Simulation summary

Task: estimate the hybrid DFT (HSE06) result for a neutral I interstitial in Cs2LiCrI6 (P-3m1) (30-atom cell, from the pure elements) (remark: doubtful: it includes the strain energy of another functional's geometry).
Answer: ΔEf 1.35 eV

Q: What does TASK give for Ag1 Cr1 Se3 Sr1 (#11) (remark: doubtful)?
A: The theoretical width of the largest electronic gap close to EF is 0.555 eV.

Task: estimate the DFT (r2SCAN) result for Ca2 Mg5 Y1 (#139).
Answer: length of lattice vector a 5.378 Å and c-axis length 15.41 Å

Task: estimate the DFT (PBEsol) result for SrAg2S2 (I4/mmm) (remark: doubtful: it relaxed to a cell whose proportions differ from the given one's by over 8%).
Answer: bulk modulus K 69 GPa

Task: estimate the r2SCAN+SOC result for the (10-10) surface plane of As1 La2 Te1 (#166) (11.4 Å film) (remark: doubtful: it includes the strain energy of another functional's geometry).
Answer: E_surf 1.15 J/m²

Q: What does DFT (PBEsol) give for Fe substituting for Co in Co4B6O13 (I-43m) (1 in 8) (remark: not the ground state)?
A: The ΔE_sub is -0.39 eV.

Q: What does hybrid DFT (HSE06) give for a neutral Sc vacancy (14-fold site) in Sc3PdO (Cmcm) (30-atom cell)?
A: The density of states within about 0.4 eV of the Fermi energy is 0.562 states/eV per atom.

Q: What does N12 give for a neutral missing barium atom in Al2 Ba1 Sn2 (#129) (30-atom cell)?
A: The density of states within about 0.4 eV of the Fermi energy is 0.379 states/eV per atom.

Task: estimate the DFT (r2SCAN) result for Ba2UMnO6 (Fm-3m).
Answer: maximum local spin moment 4.282 μB

Task: estimate the DFT (PBEsol) result for HfTiB4 (I-4m2).
Answer: average volume per atom 9.1 Å³ per atom

Q: What does SG4 give for YRuPbSi (P21/m)?
A: The density of states within about 0.4 eV of the Fermi energy is 0.381 states/eV per atom.

Q: What does DFT (PBEsol) give for an aluminum-for-germanium substitution in Fe5 Ge3 (#193) (1 in 12)?
A: The length of lattice vector a is 6.861 Å, the c-axis length is 4.738 Å, the mean distance between the dopant and its 11 nearest neighbours is 2.511 Å and the volumetric strain based on volume per atom is 0.195 %.

Q: What does DFT (PBEsol) give for Ba2S5O (C2) (remark: doubtful: it relaxed to a cell whose proportions differ from the given one's by over 8%)?
A: The ⟨ε∞⟩ is 5.110 and the long-wavelength refractive index n∞ averaged over polarisation directions is 2.260.

Q: What does EAM (force field) give for the (0001) surface plane of Cu3 Ti1 (#194) (8.3 Å film)?
A: The E_surf is 1.54 J/m².

Task: estimate the DFT (LDA) result for the (110) surface plane of Au3 Sn2 Sr1 (#12) (9.2 Å film).
Answer: density of states within about 0.2 eV of the Fermi energy 0.333 states/eV per atom

Q: What does DFT (r2SCAN) give for Ag5 Cu2 (#139)?
A: The average volume per atom is 15.6 Å³ per atom.